- ZrNb₂Si₆ in C222, #21: HSE06 density of states within about 0.2 eV of the Fermi level 0.182 states/eV per atom
- BaNiSn₃ in I4mm, #107, +1% (001) biaxial strain: PBEsol density of states within about 0.2 eV of the Fermi level 0.382 states/eV per atom, energy relative to the unstrained cell 2.026 meV/atom, mean in-plane stress, positive in tension 1.162 GPa
- L12 VRh₃, uniaxially strained by +2.4% along [001], zero transverse strain: LDA density of states within about 0.2 eV of the Fermi level 0.610 states/eV per atom, mean Fermi velocity 4.801 10⁵ m/s, energy relative to the unstrained cell 11.09 meV/atom, uniaxial stress, positive in tension 10.94 GPa
- Ti₃Ir₂CoAl₃ in P6̄2m, #189: PBEsol+SOC density of states within about 0.2 eV of the Fermi level 0.498 states/eV per atom, largest spin moment on one atom 0.382 μB, largest orbital moment on one atom, in size 0.007 μB
- Ta₃Pd₂Zn in P4mm, #99: optB86b-vdW density of states within about 0.2 eV of the Fermi level 0.758 states/eV per atom
- VOs in Pm-3m: HSE06 density of states within about 0.2 eV of the Fermi level 1.023 states/eV per atom, mean Fermi velocity 4.892 10⁵ m/s
- TaNbMo in Imma, #74: r2SCAN density of states within about 0.2 eV of the Fermi level 0.430 states/eV per atom, Drude plasma energy (mean over directions) 4.598 eV, resistivity times mean free path, ρλ (mean over directions) 14.60 10⁻¹⁶ Ω m²
- HfMoSi2C4 in P3m1: SOGGA11 (remark: doubtful: the average over energy may be far from the value at the Fermi level itself, and can even change the other way) density of states within about 0.2 eV of the Fermi level 0.331 states/eV per atom